DFT results

AgCuPt3Ti (Pm) by r²SCAN -> V/N 14.9 Å^3/atom
AgLaZn2 (Pnma) by PET-OMAD-S (machine-learned potential) -> V/N 20.0 Å^3/atom